First-principles data

Q: What does GAM give for the (010) surface of Y3Sc2InN6 (Cmmm, orthorhombic) (21.3 Å film)?
A: The electron affinity is 3.12 eV.

Q: What does GGA-PBEsol give for the (100) surface of ordered Ga0.6Al0.4Sb (C2, monoclinic) (14.5 Å film)?
A: The electron affinity is 4.37 eV.

Q: What does HSE give for the (11-20) surface of KInO2 (P6_3/mmc, hexagonal) (6.6 Å film)?
A: The electron affinity is 1.73 eV.

Task: estimate the HSE result for a (11-20) thin film of RbRuF6 (about 8 Å thick, with Cl for the outermost F).
Answer: electron affinity 6.11 eV

Q: What does HSE give for the point defect V_O^× (next to 3 Pt) in a sheet of SnPt2O6 (27-atom cell) (remark: doubtful)?
A: The electron affinity is 5.66 eV.

Task: estimate the r2SCAN+D4 result for the point defect As_S (site 3 of 3) in a sheet of In2S3 (1 in 12) (remark: doubtful).
Answer: electron affinity 5.31 eV

Q: What does PBEsol+D3 give for the (100) surface of ordered In0.2Al0.8N (I-4, tetragonal) (10.6 Å film)?
A: The electron affinity is 5.04 eV.

Q: What does GGA-PBEsol give for the (11-20) surface of RbSbTe2 (R3m, rhombohedral) (6.7 Å film)?
A: The electron affinity is 3.29 eV.

Q: What does rev-vdW-DF2 give for a 2D sheet of NbSe2I2 (C2/m, monoclinic) (1 layer)?
A: The electron affinity is 4.32 eV.

Q: What does r²SCAN give for the (010) surface of Cs2GeSeTe (P2_1/m, monoclinic) (6.6 Å film)?
A: The electron affinity is 1.82 eV.

Q: What does GGA-PBEsol give for the (110) surface of Al3PAs2 (Cmc2_1, orthorhombic) (11.9 Å film)?
A: The electron affinity is 3.94 eV.

Task: estimate the rev-vdW-DF2 result for a sheet of SiSTe (P21/c) (1 layer).
Answer: electron affinity 3.74 eV

Q: What does rev-vdW-DF2 give for a 2D sheet of Sb6S4Te5 (C2/m, monoclinic) (1 layer)?
A: The electron affinity is 4.85 eV.

Q: What does SCAN+rVV10 give for a (110) film of K2CuO2 (about 11 Å thick (on the ordered crystal's own axes), with Hg for the outermost Cu)?
A: The electron affinity is 3.56 eV.

Task: estimate the HISS+SOC result for the (010) surface of Ga4AlP4Sb (Cm) (7.9 Å film).
Answer: electron affinity 3.91 eV

Q: What does HSE give for the (010) surface of NbCrTe5 (P2_1/m, monoclinic) (5.7 Å film)?
A: The electron affinity is 4.33 eV.

Task: estimate the rev-vdW-DF2 result for the (100) surface of NaO (Immm) (12.5 Å film).
Answer: electron affinity 1.93 eV

Q: What does LDA give for the (11-20) surface of ordered SnS0.2Te0.8 (R-3m, rhombohedral) (8.8 Å film)?
A: The electron affinity is 4.21 eV.

Q: What does HSE give for the (11-20) surface of ordered Rb0.5Na0.5PbAs (P3m1, trigonal) (8.5 Å film)?
A: The electron affinity is 2.85 eV.

Task: estimate the HSE result for the (11-20) surface of InAlSbAs (P3m1) (17.3 Å film).
Answer: electron affinity 4.01 eV

Q: What does HISS give for the (100) surface of Be2Nd2SiO7 (P-421m) (3.7 Å film)?
A: The electron affinity is 1.51 eV.

Task: estimate the GGA-PBEsol result for the (10-10) surface of Cs2ScCoBr6 (P-3m1, trigonal) (13.1 Å film).
Answer: electron affinity 2.40 eV

Q: What does GGA-PBEsol give for the (010) surface of RbCo3O6 (C2/m) (8.4 Å film)?
A: The electron affinity is 5.35 eV.

Task: estimate the HSE result for the (100) surface of YSc2N3 (Pmmn, orthorhombic) (4.9 Å film).
Answer: electron affinity 2.75 eV